Computed values

Ca4ZnSe5 (R3m) by r²SCAN => ε_∞ (r2SCAN) 4.24
CsRb2BP2 (C2/c, #15) by r²SCAN => ε_∞ (r2SCAN) 4.14
Ba4Lu6O13 (Iba2, #45) by r²SCAN => ε_∞ (r2SCAN) 3.89
Ca3La2Ge3O12 (Ia-3d, #230) by r²SCAN => ε_∞ (r2SCAN) 3.48
CaCu2O4 (I41/a) by r²SCAN => ε_∞ (r2SCAN) 8.08
potassium trithiostannate (K2SnS3) (P-1, #2) by r²SCAN => ε_∞ (r2SCAN) 3.59
rhombohedral perovskite BiAlO3 by r²SCAN => ε_∞ (r2SCAN) 5.43
CaNdYBeO5 (Pna21) by r²SCAN => ε_∞ (r2SCAN) 4.15
AgAl3Sb2Te2 (P-4m2, #115) by r²SCAN => ε_∞ (r2SCAN) 8.79
La2ReO5 (I4/m, #87) by r²SCAN => ε_∞ (r2SCAN) 4.92
Ba2SiTe4 (P21/m, #11) by r²SCAN => ε_∞ (r2SCAN) 6.48
Mg3Te2Se (Cc) by r²SCAN => ε_∞ (r2SCAN) 4.79
RbNaCd3O4 (Cm) by r²SCAN => ε_∞ (r2SCAN) 4.54
Zn3In2F8 (R-3m, #166) by r²SCAN => ε_∞ (r2SCAN) 2.86
RbBiZnTe3 (Cmcm, #63) by r²SCAN => ε_∞ (r2SCAN) 10.62
Mg3SeS2 (Cc, #9) by r²SCAN => ε_∞ (r2SCAN) 3.93